Simulation summary

aluminium monosulfide [Fmm2, No. 42] by SevenNet-l3i5+D3(BJ) (machine-learned potential) -> volume 21.3 Å³ per atom
ZrNb2N3 [P-6m2, No. 187] by r²SCAN -> lattice constant a 3.028 Å, lattice constant c 16.73 Å, density 7.978 g/cm³, mean distance to the nearest neighbour 2.219 Å
YAu2Si2 [I4/mmm, No. 139] by vdW-DF3-opt2 (remark: without LO-TO splitting) -> highest zone-center phonon 484 cm⁻¹
SrLuAgSe3 [Cmcm, No. 63] by PET-OMAD-S (machine-learned potential) -> volume 24.1 Å³ per atom